Fe₂B₇ (Pbam), (110) slab, outermost layer FeB₃, subsurface 4 B | r2SCAN | work function Φ 5.54 eV
Ba3Zr2MoO9 (C2/m), (20-1) surface, ending in Zr2MoO6 over Ba3O3 and, on the other side, ending in Ba3O3 over Zr2MoO6 | r2SCAN+U | average surface formation energy 1.15 J m⁻² | filled surface-state level above Ev 0.23 eV | isotropic part of the mean tensile surface stress 1.2 N/m
C₆H₈KNO₄ (C2/c) | r2SCAN+rVV10 | monolayer thickness t (top to bottom atomic plane) 10.52 Å | layer-to-layer distance in the crystal 10.72 Å | shortest interlayer contact 2.29 Å
anti-bixbyite Mg₃As₂, arsenic vacancy defect, on the 8a site, fractional coordinates 0, 0, 0 | DD-RSH-CAM | E(+2/+3) - E_VBM 0.67 eV | E_CBM - E(+2/+3) 1.65 eV | E(+1/+2) - E_VBM 0.74 eV | E_CBM - E(+1/+2) 1.58 eV | E(0/+1) - E_VBM 2.05 eV | E_CBM - E(0/+1) 0.28 eV
OsZrGe (P6̄2m), (0001) slab, outermost layer Zr₃Ge, subsurface Os₃Ge₂ and, on the other side, outermost layer Os₃Ge₂, subsurface Zr₃Ge | r2SCAN | average surface formation energy 2.44 J m⁻² | isotropic part of the mean tensile surface stress 1.2 N/m
C₈H₁₂Li₂N₂O₁₃ (P2₁/m), (100) slab, outermost layer 2 H, subsurface H₂O₄ | r2SCAN+rVV10 | E_surf 0.37 J m⁻²
ScBiO₃ (R3c), lead atom occupying a bismuth lattice site | r2SCAN with HSE06 band edges | E(-1/+1) - E_VBM 1.22 eV | E_CBM - E(-1/+1) 3.07 eV
GaInZnSe₄ (I4̄), (001) slab, outermost layer a half-occupied layer of In, subsurface 2 Se, from the bulk band edges | r2SCAN+rVV10 | EA 4.02 eV
rhombohedral AlLaO₃ (R3̄c), Hfᵢ migration, q = +2, unpaired electrons: 2 | r2SCAN (remark: In HSE06 the form with 0 unpaired electrons is 0.05 eV lower, and its own barrier is 2.66 eV) | migration barrier in all three dimensions 2.29 eV
GeO₂ (Pna2₁), (010) slab, outermost layer O, subsurface Ge, O and O | r2SCAN | E_surf 1.66 J m⁻²
Sn₁₃Ni₄Ca₇ (P4/m), (110) slab, outermost layer a half-occupied layer of Ca₃Sn, subsurface Sn | r2SCAN | Sn surface-atom displacement along the outward normal, referenced to the slab center -0.29 Å
Zr₂InN₀.₇₅C₀.₂₅ (P6₃/mmc), substitutionally disordered alloy | r2SCAN | ΔH_mix -10.6 meV/atom | symmetric Margules parameter W -0.226 eV per shared site | density ρ 7.29 g/cm3 | volume expansion relative to Vegard's rule -0.1 %